Calculated properties

According to r2SCAN+rVV10, the reaction Al (adatom) + Si (top layer) → Al (top layer) + Si (adatom) (incorporation of an adatom) on 2×1-reconstructed clean Si(001) surface at −1.5% biaxial in-plane strain (2.29 nm² supercell) has a mean length of the bonds between the aluminum adatom and neighbouring substrate atoms of 2.56 Å and an average distance from the top-layer Al atom to its bonded host neighbors of 2.44 Å.
According to r2SCAN+rVV10, a neutral Al atom on Si's site in clean Si(001) 2×1 surface terminated by two atomic layers of Ge (2.36 nm² supercell) (remark: includes a rearrangement of the surface) has a mean length of the Al atom's bonds to the host (in the third atomic layer (under a dimer row)) of 2.69 Å.
At the r2SCAN+rVV10 level, a neutral Al atom on Ga's site in clean GaAs(111)B-(2×2) surface (1.66 nm² supercell) shows an average Al–host bond length for Al in the second atomic layer of 2.48 Å, a mean length of the Al atom's bonds to the host (in the fourth atomic layer) of 2.46 Å and an average Al–host bond length for Al in the sixth atomic layer of 2.45 Å.
At the r2SCAN+rVV10 level, the reaction Al (adatom) + In (top layer) → Al (top layer) + In (adatom) (incorporation of an adatom) on pristine (110) facet of InP (cell area 1.47 nm²) shows a mean length of the Al atom's bonds to the host (as an adatom) of 2.73 Å and a mean length of the Al atom's bonds to the host (in the top layer) of 2.32 Å.